Computed values

spinel sodium tungstate, temperature: 300 by r²SCAN => lattice thermal conductivity in its best direction at 300 K by the Boltzmann equation in r2SCAN 2.42 W/(m K), mean lattice thermal conductivity with one isotope of each element at 300 K by the Boltzmann equation in r2SCAN 2.45 W/(m K), share of the heat-carrying phonons' scattering that is by four-phonon collisions at 300 K by the Boltzmann equation in r2SCAN 11 %, free path beyond which half of the heat is carried at 300 K by the Boltzmann equation in r2SCAN 11.0 nm
LaPa3O9 (P3m1) by HSE06 => calculated least direct gap 4.16 eV
Cd2NiSr (#63) by r2SCAN, for the best-conducting or the mean polarisation => energy of the lowest plasmon for the best-conducting or the mean polarisation 8.47 eV
CdHgSiTe4 (#7) by r2SCAN+rVV10 => density 6.26 g/cm³, energy above competing phases 0 meV/atom, cohesive energy 2.65 eV/atom